{"compound": "Cr₄GeC₂As", "space_group": "P6̄m2", "method": "r2SCAN", "site moments (Ge) [μB]": 0.10, "site moments (As) [μB]": -0.13}